Computed values

Ge<sub>2</sub>S<sub>3</sub>Te [No. 166]
functional: PBE
calculated energy gap: 0.00 eV

Ti<sub>2</sub>SiGe [No. 51], +2% biaxial strain in the (010) plane
functional: PBEsol
calculated energy gap: 0.00 eV

CdHf<sub>5</sub> [No. 189]
functional: r2SCAN
calculated energy gap: 0.00 eV

PtNiGe<sub>2</sub> [No. 26], -2% uniaxial strain along [001]
functional: PBEsol
calculated energy gap: 0.00 eV